Relaxed structures from a DFT study of Ge on Sb's site at the Ga core of the 30° Shockley partial in GaSb (F-43m)

They can include metastable forms and reference structures, such as a clean host or a free molecule. Learned potentials proposed many of the starting structures, and made any amorphous part.

The defect in the dipole's cell (Ga288GeSb287), relaxed in r2SCAN:
576
Lattice="23.1983 -21.2788 1.0439 21.9976 21.2788 -0.9209 0 0 17.3492" pbc="T T T"
Sb 13.517 10.185 -0.39
Ga 16.042 11.064 -0.252
Ga 31.077 11.063 -0.313
Sb 18.604 6.641 -0.199
Sb 26.13 6.624 -0.165
Ga 21.115 7.517 -0.164
Ga 28.627 7.502 -0.222
Sb 21.084 10.173 -0.18
Sb 28.592 10.154 -0.228
Ga 23.591 11.052 -0.175
Sb 16.071 13.728 -0.225
Ga 18.587 14.63 -0.156
Ga 26.089 14.59 -0.168
Sb 23.71 3.086 -0.078
Ga 18.672 3.987 -0.126
Ga 26.205 3.97 -0.105
Sb 23.588 13.709 -0.139
Sb 26.115 17.246 -0.089
Sb 18.643 17.288 -0.083
Ga 21.167 18.169 -0.032
Sb 14.02 -0.482 0.149
Ga 23.831 0.432 0.053
Ga 16.463 0.452 0.058
Ga 14.037 -3.145 0.304
Ga 29.069 -3.098 0.265
Sb 31.694 -7.502 0.433
Sb 34.237 -3.875 0.433
Ga 11.61 -6.83 0.501
Ga 34.213 -6.56 0.532
Sb 11.627 -4.215 0.507
Sb 9.078 -7.584 0.639
Ga 6.604 -3.131 0.769
Ga 36.787 -3.023 0.913
Sb 6.644 -0.453 0.931
Ga 4.205 0.48 1.042
Ga 42.024 0.379 1.089
Sb 44.553 -0.443 1.17
Sb 4.562 3.121 1.303
Sb 36.963 -0.378 1.373
Ga 7.117 3.988 1.372
Sb 7.178 6.65 1.478
Ga 37.335 4.037 1.61
Sb 37.362 6.68 1.661
Ga 9.714 7.502 1.69
Sb 12.358 3.045 1.829
Sb 34.844 3.213 1.827
Ga 32.366 7.559 1.8
Sb 32.343 10.199 1.827
Ga 12.255 11.101 1.751
Ga 14.865 3.978 1.948
Sb 14.81 6.639 1.861
Sb 29.89 6.632 1.937
Sb 17.31 10.182 1.93
Ga 27.341 11.037 1.949
Sb 10.364 -0.676 2
Ga 29.953 3.976 2.006
Sb 22.373 6.628 2.014
Ga 17.328 7.523 1.954
Ga 24.876 7.506 2.004
Sb 24.841 10.16 1.99
Ga 19.824 11.066 1.984
Sb 19.833 13.727 2.016
Sb 27.33 13.689 1.981
Ga 22.345 14.604 2.041
Sb 32.533 -0.439 2.132
Sb 19.942 3.094 2.067
Sb 27.466 3.087 2.067
Ga 22.445 3.973 2.078
Sb 22.396 17.26 2.127
Ga 24.901 18.154 2.107
Sb 25.134 -0.454 2.212
Ga 20.098 0.444 2.243
Ga 27.628 0.432 2.169
Ga 22.742 -17.281 2.342
Sb 17.61 -0.449 2.289
Ga 12.733 0.436 2.261
Sb 20.255 -18.22 2.37
Sb 22.83 -14.622 2.431
Ga 25.338 -13.731 2.441
Ga 22.832 -6.641 2.441
Sb 22.771 -3.986 2.371
Ga 17.755 -3.103 2.396
Ga 25.275 -3.107 2.375
Ga 17.852 -13.71 2.497
Sb 17.855 -11.06 2.525
Sb 25.368 -11.07 2.474
Ga 20.353 -10.178 2.476
Ga 27.883 -10.189 2.52
Sb 20.33 -7.523 2.458
Sb 27.878 -7.529 2.493
Ga 15.315 -6.664 2.537
Sb 15.273 -4.008 2.482
Sb 30.355 -3.981 2.477
Ga 32.867 -3.057 2.527
Ga 30.394 -6.641 2.575
Ga 10.336 -3.264 2.613
Ga 34.836 0.693 2.649
Sb 32.941 -11.097 2.684
Ga 12.853 -10.226 2.662
Sb 12.836 -7.583 2.693
Sb 35.479 -7.499 2.737
Ga 7.824 -6.714 2.825
Sb 7.839 -4.071 2.884
Ga 38.011 -6.645 2.977
Ga 8.105 0.452 2.99
Sb 38.069 -3.985 3.062
Ga 40.618 -3.113 3.154
Sb 3.033 -0.456 3.212
Ga 0.552 0.455 3.269
Sb 40.903 -0.461 3.362
Ga 38.426 0.371 3.5
Sb 8.429 3.068 3.527
Sb 38.544 3.07 3.735
Ga 36.119 7.55 3.846
Ga 10.996 3.885 3.92
Sb 10.993 6.576 3.892
Sb 13.516 10.182 3.949
Ga 33.636 4.164 3.985
Sb 33.595 6.772 3.981
Ga 13.513 7.504 4.003
Ga 31.095 11.051 4.021
Sb 18.597 6.634 4.14
Ga 28.638 7.515 4.111
Sb 28.598 10.167 4.107
Ga 16.038 11.066 4.088
Sb 16.058 13.732 4.119
Sb 16.15 3.092 4.16
Sb 31.215 3.088 4.159
Ga 18.666 3.977 4.215
Ga 26.208 3.97 4.231
Sb 26.142 6.625 4.17
Ga 21.109 7.515 4.173
Sb 21.084 10.173 4.154
Ga 23.592 11.053 4.162
Sb 23.6 13.711 4.196
Ga 18.582 14.605 4.194
Ga 26.104 14.596 4.167
Sb 26.153 17.256 4.244
Ga 31.288 0.406 4.311
Sb 23.715 3.089 4.257
Sb 18.634 17.262 4.291
Ga 21.153 18.154 4.311
Sb 28.814 -0.457 4.392
Sb 21.395 -0.449 4.397
Ga 16.293 0.447 4.427
Ga 23.882 0.437 4.374
Sb 23.991 -18.162 4.507
Ga 19.029 -17.291 4.548
Ga 26.512 -17.263 4.523
Ga 21.511 -3.102 4.53
Sb 13.791 -0.477 4.543
Sb 19.086 -14.628 4.644
Sb 26.593 -14.606 4.614
Ga 21.582 -13.73 4.606
Sb 21.6 -11.07 4.641
Ga 24.106 -10.185 4.638
Sb 24.089 -7.528 4.619
Ga 26.6 -6.651 4.646
Ga 19.077 -6.645 4.628
Sb 19.019 -3.991 4.562
Sb 26.545 -3.995 4.567
Ga 14.01 -3.127 4.645
Ga 29.054 -3.102 4.609
Ga 29.117 -13.726 4.68
Sb 29.156 -11.061 4.703
Ga 16.607 -10.184 4.704
Sb 16.584 -7.534 4.692
Sb 14.123 -11.093 4.797
Ga 31.682 -10.179 4.825
Sb 31.699 -7.502 4.769
Ga 11.547 -6.655 4.847
Sb 34.249 -3.881 4.767
Ga 34.22 -6.566 4.867
Sb 11.523 -3.984 4.859
Sb 9.072 -7.578 4.976
Ga 6.665 -3.143 5.101
Ga 36.822 -3.084 5.238
Sb 6.907 -0.476 5.206
Ga 34.908 0.693 5.166
Ga 4.404 0.453 5.33
Sb 44.503 -0.456 5.549
Ga 42.02 0.444 5.618
Sb 4.589 3.11 5.63
Sb 37.189 -0.469 5.693
Ga 7.132 3.98 5.691
Sb 7.189 6.644 5.803
Ga 37.351 4.051 5.913
Sb 37.368 6.689 5.995
Ga 9.721 7.5 6.021
Sb 34.88 3.19 6.076
Ga 12.255 11.101 6.089
Sb 12.319 3.027 6.186
Sb 14.797 6.621 6.204
Ga 32.359 7.569 6.184
Sb 32.342 10.206 6.186
Ga 14.845 3.954 6.293
Ga 29.945 3.98 6.306
Sb 22.376 6.63 6.348
Sb 29.884 6.636 6.276
Ga 17.319 7.51 6.292
Ga 24.879 7.504 6.337
Sb 17.306 10.172 6.266
Sb 24.84 10.158 6.327
Ga 27.339 11.033 6.288
Ga 19.824 11.052 6.322
Sb 27.323 13.684 6.325
Sb 32.755 -0.381 6.414
Sb 19.948 3.095 6.402
Sb 27.46 3.087 6.407
Ga 22.449 3.975 6.414
Sb 19.841 13.71 6.356
Ga 22.352 14.598 6.373
Ga 24.913 18.157 6.431
Ga 20.125 0.444 6.538
Sb 22.407 17.256 6.457
Sb 17.644 -0.453 6.559
Sb 25.099 -0.457 6.578
Ga 27.58 0.432 6.552
Sb 20.243 -18.169 6.722
Ga 22.75 -17.269 6.688
Sb 22.768 -3.989 6.714
Ga 17.757 -3.107 6.72
Ga 25.27 -3.109 6.716
Sb 22.826 -14.612 6.771
Ga 17.861 -13.715 6.826
Ga 25.336 -13.719 6.781
Sb 25.37 -11.06 6.811
Ga 20.354 -10.179 6.815
Sb 20.328 -7.525 6.801
Sb 27.888 -7.518 6.83
Ga 22.829 -6.644 6.783
Sb 15.276 -4.013 6.802
Sb 30.379 -3.959 6.808
Ga 12.567 0.423 6.762
Sb 17.858 -11.063 6.863
Ga 27.887 -10.179 6.86
Ga 15.322 -6.667 6.863
Ga 30.408 -6.624 6.908
Ga 32.895 -3.018 6.852
Sb 32.943 -11.099 7.02
Ga 12.853 -10.229 6.964
Sb 12.84 -7.588 6.958
Sb 35.472 -7.499 7.08
Ga 10.306 -3.261 7.138
Ga 7.818 -6.726 7.169
Ga 38.003 -6.649 7.332
Sb 7.816 -4.085 7.258
Sb 38.045 -3.986 7.437
Ga 40.588 -3.113 7.516
Sb 3.1 -0.451 7.477
Ga 7.931 0.477 7.497
Ga 0.622 0.455 7.562
Sb 10.287 -0.668 7.747
Sb 40.769 -0.451 7.798
Ga 38.279 0.475 7.949
Sb 8.389 3.089 7.885
Sb 38.511 3.136 8.088
Sb 10.982 6.582 8.234
Ga 36.115 7.557 8.185
Ga 10.973 3.897 8.27
Ga 33.65 3.999 8.3
Sb 33.63 6.658 8.307
Ga 13.507 7.505 8.342
Sb 13.515 10.182 8.286
Sb 28.592 10.154 8.446
Ga 16.042 11.057 8.424
Ga 31.076 11.062 8.362
Sb 16.169 3.09 8.496
Sb 31.181 3.116 8.486
Ga 18.672 3.987 8.549
Sb 18.604 6.641 8.476
Sb 26.131 6.624 8.51
Ga 21.115 7.517 8.511
Ga 28.627 7.502 8.453
Sb 21.083 10.173 8.497
Ga 23.591 11.05 8.5
Sb 16.069 13.721 8.455
Sb 23.589 13.707 8.539
Ga 18.592 14.602 8.527
Ga 26.089 14.59 8.507
Ga 31.414 0.472 8.558
Sb 23.71 3.086 8.597
Ga 26.205 3.97 8.57
Sb 26.115 17.246 8.588
Sb 18.653 17.259 8.623
Ga 21.175 18.155 8.645
Sb 21.341 -0.45 8.748
Sb 28.918 -0.448 8.691
Ga 23.832 0.432 8.727
Ga 16.462 0.452 8.733
Sb 24.005 -18.162 8.84
Ga 26.525 -17.265 8.85
Sb 14.018 -0.482 8.823
Ga 19.019 -17.277 8.916
Sb 26.599 -14.608 8.943
Sb 19.004 -3.989 8.902
Sb 26.556 -3.986 8.902
Ga 21.498 -3.103 8.868
Ga 29.069 -3.098 8.94
Sb 19.081 -14.617 8.989
Ga 21.581 -13.728 8.95
Ga 29.124 -13.736 9.01
Sb 21.604 -11.069 8.98
Sb 29.157 -11.069 9.038
Ga 16.597 -10.193 9.041
Ga 24.109 -10.183 8.978
Sb 16.569 -7.538 9.032
Sb 24.097 -7.525 8.956
Ga 19.063 -6.645 8.967
Ga 26.609 -6.644 8.982
Ga 14.036 -3.145 8.979
Sb 14.099 -11.071 9.135
Sb 31.693 -7.504 9.108
Sb 34.229 -3.879 9.109
Ga 31.681 -10.181 9.161
Ga 11.61 -6.831 9.176
Ga 34.211 -6.564 9.21
Sb 11.627 -4.216 9.182
Sb 9.078 -7.584 9.313
Ga 6.604 -3.131 9.445
Ga 36.777 -3.042 9.605
Sb 6.641 -0.453 9.608
Ga 4.201 0.48 9.723
Sb 44.592 -0.458 9.857
Ga 42.111 0.437 9.941
Sb 4.561 3.121 9.98
Ga 7.117 3.988 10.048
Sb 36.944 -0.4 10.09
Sb 7.178 6.65 10.153
Ga 37.325 4.045 10.303
Sb 37.359 6.685 10.338
Ga 9.714 7.501 10.366
Ga 12.255 11.101 10.427
Sb 12.358 3.045 10.504
Sb 34.839 3.208 10.504
Sb 14.81 6.638 10.536
Ga 32.367 7.559 10.475
Sb 32.343 10.198 10.501
Ga 14.864 3.978 10.623
Sb 29.89 6.631 10.612
Ga 17.328 7.522 10.63
Sb 17.31 10.181 10.608
Ga 27.341 11.037 10.623
Sb 10.363 -0.676 10.674
Sb 19.942 3.094 10.741
Sb 27.467 3.086 10.742
Ga 29.954 3.975 10.682
Sb 22.373 6.628 10.689
Ga 24.876 7.506 10.679
Sb 24.841 10.16 10.666
Ga 19.824 11.064 10.663
Sb 19.833 13.724 10.706
Sb 27.33 13.689 10.656
Ga 22.345 14.603 10.718
Sb 32.53 -0.439 10.81
Ga 27.629 0.432 10.845
Ga 22.445 3.973 10.753
Sb 22.394 17.259 10.813
Ga 24.899 18.154 10.784
Sb 25.135 -0.454 10.887
Ga 12.732 0.436 10.935
Ga 20.097 0.444 10.917
Ga 22.761 -17.272 11.026
Sb 22.771 -3.987 11.045
Ga 25.275 -3.107 11.05
Sb 17.61 -0.449 10.963
Sb 20.26 -18.173 11.064
Sb 22.832 -14.615 11.109
Ga 25.342 -13.727 11.117
Sb 25.369 -11.068 11.149
Sb 20.33 -7.525 11.132
Ga 22.832 -6.642 11.116
Ga 17.754 -3.103 11.07
Ga 17.854 -13.719 11.176
Sb 17.856 -11.066 11.2
Ga 20.353 -10.18 11.151
Ga 27.884 -10.188 11.195
Sb 27.878 -7.528 11.168
Ga 15.315 -6.665 11.211
Sb 15.273 -4.009 11.156
Sb 30.356 -3.98 11.152
Ga 32.868 -3.057 11.21
Ga 12.853 -10.227 11.338
Ga 30.394 -6.64 11.251
Ga 10.336 -3.264 11.288
Sb 32.941 -11.097 11.36
Sb 12.836 -7.584 11.368
Sb 35.478 -7.499 11.414
Ga 34.823 0.696 11.352
Ga 7.824 -6.715 11.499
Sb 7.839 -4.071 11.559
Ga 38.011 -6.648 11.657
Sb 38.069 -3.989 11.75
Ga 8.105 0.452 11.665
Ga 40.618 -3.118 11.85
Sb 3.033 -0.456 11.897
Ga 0.552 0.452 11.977
Sb 40.908 -0.471 12.116
Ga 38.431 0.368 12.195
Sb 8.429 3.068 12.202
Sb 38.544 3.068 12.414
Ga 36.119 7.548 12.529
Ga 10.996 3.886 12.595
Sb 10.994 6.576 12.567
Sb 13.517 10.184 12.625
Ga 33.636 4.162 12.665
Sb 33.595 6.771 12.657
Ga 13.513 7.505 12.678
Ga 31.095 11.051 12.695
Sb 16.15 3.092 12.835
Sb 31.215 3.087 12.835
Sb 18.597 6.634 12.815
Sb 26.142 6.625 12.844
Ga 21.109 7.514 12.849
Ga 28.638 7.515 12.786
Sb 21.084 10.172 12.832
Sb 28.598 10.167 12.782
Ga 16.038 11.07 12.764
Ga 23.592 11.053 12.838
Sb 16.06 13.736 12.799
Ga 26.104 14.596 12.842
Sb 23.715 3.088 12.931
Ga 18.665 3.977 12.89
Ga 26.208 3.969 12.905
Sb 23.599 13.712 12.873
Ga 18.578 14.626 12.877
Sb 26.152 17.256 12.92
Ga 23.882 0.436 13.048
Ga 31.288 0.406 12.989
Sb 18.617 17.282 13.004
Ga 21.138 18.166 12.989
Sb 28.814 -0.457 13.068
Sb 21.395 -0.449 13.071
Ga 16.292 0.447 13.102
Sb 23.991 -18.162 13.192
Ga 26.512 -17.263 13.201
Sb 19.019 -3.992 13.236
Sb 26.545 -3.995 13.242
Ga 21.511 -3.103 13.204
Sb 13.791 -0.477 13.217
Ga 19.028 -17.292 13.263
Sb 19.087 -14.628 13.328
Sb 26.593 -14.606 13.291
Ga 21.583 -13.73 13.287
Sb 21.6 -11.07 13.317
Ga 24.105 -10.185 13.314
Sb 24.089 -7.528 13.294
Ga 26.6 -6.651 13.321
Ga 19.077 -6.646 13.302
Ga 14.01 -3.127 13.319
Ga 29.054 -3.102 13.284
Ga 29.116 -13.725 13.355
Sb 29.157 -11.061 13.378
Ga 16.607 -10.185 13.377
Sb 16.584 -7.535 13.366
Sb 31.7 -7.501 13.444
Sb 34.256 -3.877 13.444
Sb 14.123 -11.094 13.473
Ga 31.682 -10.177 13.501
Ga 11.547 -6.655 13.522
Ga 34.221 -6.561 13.544
Sb 11.523 -3.984 13.534
Sb 9.072 -7.578 13.651
Ga 6.664 -3.144 13.775
Ga 36.828 -3.069 13.928
Sb 6.91 -0.477 13.882
Ga 34.924 0.689 13.867
Ga 4.409 0.452 14.01
Sb 44.46 -0.445 14.236
Sb 4.59 3.11 14.306
Sb 37.21 -0.462 14.398
Ga 7.132 3.981 14.366
Ga 41.938 0.387 14.465
Sb 7.19 6.646 14.478
Ga 37.362 4.038 14.605
Sb 37.372 6.681 14.674
Ga 9.722 7.503 14.696
Sb 34.884 3.192 14.755
Ga 12.257 11.109 14.764
Sb 12.32 3.027 14.861
Sb 14.797 6.622 14.879
Ga 32.359 7.569 14.86
Sb 17.307 10.174 14.941
Sb 32.342 10.207 14.86
Ga 14.846 3.955 14.967
Ga 29.945 3.981 14.982
Sb 22.376 6.629 15.023
Sb 29.883 6.636 14.951
Ga 17.319 7.512 14.967
Ga 24.879 7.505 15.011
Sb 24.84 10.159 15.002
Ga 27.34 11.033 14.962
Ga 19.823 11.057 14.997
Sb 19.839 13.716 15.032
Sb 27.324 13.684 15
Ga 22.349 14.605 15.048
Sb 32.757 -0.383 15.091
Sb 19.948 3.094 15.076
Sb 27.46 3.087 15.082
Ga 22.449 3.974 15.089
Sb 22.401 17.262 15.131
Ga 24.908 18.157 15.105
Sb 17.644 -0.453 15.233
Ga 20.125 0.444 15.213
Ga 27.579 0.432 15.227
Sb 25.099 -0.457 15.253
Sb 20.241 -18.201 15.419
Ga 22.735 -17.276 15.371
Sb 22.767 -3.988 15.388
Ga 17.757 -3.107 15.394
Ga 25.27 -3.109 15.391
Ga 12.569 0.423 15.437
Sb 22.825 -14.616 15.45
Ga 17.859 -13.71 15.506
Ga 25.333 -13.72 15.457
Sb 17.857 -11.059 15.538
Sb 25.369 -11.061 15.486
Ga 20.354 -10.178 15.491
Ga 27.886 -10.179 15.534
Sb 20.328 -7.523 15.476
Sb 27.888 -7.517 15.504
Ga 15.322 -6.667 15.537
Ga 22.829 -6.643 15.457
Sb 15.276 -4.013 15.476
Sb 30.38 -3.958 15.483
Ga 32.898 -3.02 15.529
Ga 12.853 -10.229 15.639
Sb 12.839 -7.587 15.633
Ga 30.408 -6.624 15.583
Sb 32.945 -11.095 15.695
Sb 35.48 -7.49 15.755
Ga 7.818 -6.726 15.843
Ga 10.306 -3.261 15.812
Sb 7.816 -4.086 15.932
Ga 38.008 -6.62 16.006
Sb 38.086 -3.958 16.111
Ga 40.596 -2.918 16.199
Sb 3.099 -0.452 16.15
Ga 0.615 0.443 16.234
Ga 7.934 0.477 16.171
Sb 10.289 -0.668 16.422
Ge 40.765 -0.451 16.468
Ga 38.469 0.416 16.625
Sb 8.391 3.09 16.559
Sb 38.533 3.106 16.764
Ga 10.974 3.898 16.945
Sb 10.983 6.584 16.908
Ga 36.117 7.555 16.859
Ga 33.651 4.001 16.975
Sb 33.63 6.659 16.982
Ga 13.507 7.507 17.016
Ga 31.413 0.472 17.233
Sb 16.169 3.09 17.17
Sb 31.182 3.116 17.161
Sb 21.34 -0.45 17.422
Sb 28.917 -0.447 17.366
Sb 24.006 -18.17 17.514
Ga 26.521 -17.266 17.524
Ga 21.498 -3.103 17.543
Ga 19.022 -17.262 17.594
Sb 26.599 -14.609 17.617
Ga 21.582 -13.721 17.625
Sb 24.098 -7.523 17.631
Ga 19.063 -6.644 17.642
Sb 19.004 -3.988 17.576
Sb 26.557 -3.985 17.577
Sb 19.084 -14.606 17.666
Ga 29.124 -13.736 17.684
Sb 21.606 -11.064 17.655
Sb 29.158 -11.068 17.712
Ga 16.596 -10.189 17.716
Ga 24.111 -10.18 17.653
Sb 16.568 -7.535 17.707
Ga 26.609 -6.643 17.657
Sb 14.099 -11.072 17.81
Ga 31.681 -10.18 17.835
